Calculated properties

## Ga4RhLaSi2 (space group #123)
r²SCAN results
cell parameter a: 4.339 Å
c-axis lattice parameter: 7.769 Å
ρ: 6.548 g/cc
avg. NN distance r_NN: 2.569 Å
average distance d_avg from Si to the 5 nearest atoms: 2.532 Å

## AlB2-type UB2, lanthanum-for-uranium substitution (La(U)), 1 in 12
r²SCAN results
cell parameter a: 3.094 Å
c-axis lattice parameter: 4.049 Å
⟨d_NN⟩ (dopant site, 12-fold coordination): 2.745 Å
change in cell volume per atom: 1.810 %

## Cd3SnSe4 (space group I-42m), Pb substituting for Sn, 1 in 4
r²SCAN results
cell parameter a: 6.308 Å
c-axis lattice parameter: 12.51 Å
⟨d_NN⟩ (dopant site, 4-fold coordination): 2.936 Å
change in cell volume per atom: 0.282 %

## TiNb2C2 (space group C2/c)
r²SCAN results
cell parameter a: 5.371 Å
b-axis lattice constant: 9.432 Å
c-axis lattice parameter: 5.377 Å

## HfTaS2Se2 (space group P-3m1), I substituting for Se, 1 in 8
r2SCAN+D3(BJ) results
cell parameter a: 3.601 Å
c-axis lattice parameter: 12.27 Å
⟨d_NN⟩ (dopant site, 3-fold coordination): 2.939 Å
change in cell volume per atom: 3.529 %

## VLuO4 (space group #15), palladium-for-lutetium substitution (Pd(Lu)), 1 in 4
HSE results
cell parameter a: 4.953 Å
c-axis lattice parameter: 11.10 Å
⟨d_NN⟩ (dopant site, 8-fold coordination): 2.360 Å
change in cell volume per atom: -0.404 %

## Nb12Al3Sn (space group Pmmm)
r²SCAN results
cell parameter a: 5.217 Å
b-axis lattice constant: 5.233 Å
c-axis lattice parameter: 10.39 Å

## In3Ag13 (space group #38), mercury-for-indium substitution (Hg(In)) (next to 11 Ag and 1 In), 1 in 6
r²SCAN results
cell parameter a: 8.366 Å
b-axis lattice constant: 8.208 Å
c-axis lattice parameter: 8.449 Å
⟨d_NN⟩ (dopant site, 12-fold coordination): 2.967 Å
change in cell volume per atom: -0.007 %

## Bi3Te4 (space group #65)
r²SCAN results
remark: doubtful: the k-mesh, or the interpolation on it, may be too coarse
cell parameter a: 9.189 Å
c-axis lattice parameter: 4.448 Å

## MoTiTe4 (space group #164)
r2SCAN+rVV10 results
cell parameter a: 3.643 Å
c-axis lattice parameter: 28.07 Å

## FeCoAl2 (space group I41/amd), Ni substituting for Fe, 12.5% Ni
GGA-PBEsol results
cell parameter a: 5.661 Å
c-axis lattice parameter: 11.33 Å
⟨d_NN⟩ (dopant site, 8-fold coordination): 2.474 Å
change in cell volume per atom: -0.077 %

## Ge7Si3 (space group #119)
r²SCAN results
cell parameter a: 3.957 Å
c-axis lattice parameter: 27.98 Å